{"formula": "Mn2Fe3Al4", "case": "(10-10)-oriented slab, ~14 Å thick, indexed on the ordered crystal's axes, outermost Al replaced by Si", "xc": "PBEsol", "electronic density of states near the Fermi level (within about 0.2 eV) [states/eV per atom]": 0.813, "spin polarization near E_F [%]": -20.44, "largest local spin magnetic moment μ_spin [Bohr magnetons]": 3.320}
{"formula": "tungsten diboride (11-20) surface", "sg": "R-3m", "case": "9.0 Å slab", "xc": "r2SCAN", "electronic density of states near the Fermi level (within about 0.2 eV) [states/eV per atom]": 0.368}
{"formula": "IrRhZnSi", "sg": "F-43m", "xc": "PBEsol", "electronic density of states near the Fermi level (within about 0.2 eV) [states/eV per atom]": 0.470, "Fermi velocity averaged over the Fermi surface [10⁵ m/s]": 3.955, "Hill-averaged shear modulus G_H [GPa]": 58.96, "aggregate Young's modulus Y (VRH) [GPa]": 164.1, "second-order elastic constant C11 [GPa]": 302.5, "second-order elastic constant C12 [GPa]": 226.2}
{"formula": "Sr2InSn (100) surface", "sg": "P21/m", "case": "6.2 Å slab", "xc": "PBEsol", "electronic density of states near the Fermi level (within about 0.2 eV) [states/eV per atom]": 0.572}